{"compound": "6-cation-layer unsupported (101) slab of anatase TiO2 (space group I41/amd)", "system": "2×1 in-plane supercell, bare slab, 2 Nd replacing Ti plus 1 O vacancy in a 39 Å² cell, dopants in the film's middle layers", "method": "r²SCAN+rVV10", "remark": "not checked against measurements", "solution energy (taking up hexagonal Nd2O3 and giving off rutile TiO2) [eV per Nd]": 0.726, "magnitude of the change in the vacuum-level step ΔE_vac due to doping [eV]": 0.48}